formula  system  functional  remark  result
cubic BN (F-43m) with Si on 1.56% of the N sites (1.3×10²¹ cm⁻³)  periodic array of neutral dopants, at the undoped r2SCAN lattice, site symmetry 3m, no spin-orbit coupling  r2SCAN meta-GGA  not checked against measurements; another form is close in energy, and other methods may prefer it  calculated mean energy of the lowest minority-spin impurity band in the gap above the valence band edge 1.68 eV; calculated low-energy edge of the first minority-channel impurity band in the forbidden gap, referenced to the valence band edge 1.49 eV; calculated upper band edge of the lowest minority-channel dopant band within the bandgap, referenced to the VBM 1.90 eV; filling fraction of the lowest-lying minority-spin impurity band within the gap 100 %; share on Si of the lowest minority-spin impurity band in the gap 27 %; projection of the lowest minority-spin in-gap impurity band onto the atoms adjacent to Si 32 %
4H-SiC (P63mc) with a substitutional V concentration of 1.3×10²¹/cm³ (2.78% of C lattice sites)  neutral dopants in a periodic cell, on a hexagonal site adjacent to 4 Si, pure-host r2SCAN lattice, site symmetry m, spin-orbit coupling excluded  HSE06 on r2SCAN geometries  not checked against measurements; another form is close in energy, and other methods may prefer it  calculated mean energy of the lowest minority-spin impurity band in the gap above the valence band edge 0.59 eV; calculated low-energy edge of the first minority-channel impurity band in the forbidden gap, referenced to the valence band edge 0.56 eV; calculated upper band edge of the lowest minority-channel dopant band within the bandgap, referenced to the VBM 0.70 eV; filling fraction of the lowest-lying minority-spin impurity band within the gap 100 %; share on V of the lowest minority-spin impurity band in the gap 43 %; projection of the lowest minority-spin in-gap impurity band onto the atoms adjacent to V 25 %